{"compound": "Ba2SrWO6", "space_group": "Fm-3m", "method": "r2SCAN+SOC", "spin splitting ΔEVB [meV]": 0.00, "spin-splitting parameter α of the valence band [eV Å]": 0.00, "spin splitting of the conduction band [meV]": 0.00, "spin-splitting coefficient α for conduction electrons [eV Å]": 0.00}
{"compound": "Tl₂BaPuBr₈", "space_group": "#10", "method": "r2SCAN+rVV10", "me*[010] [m_e]": 49}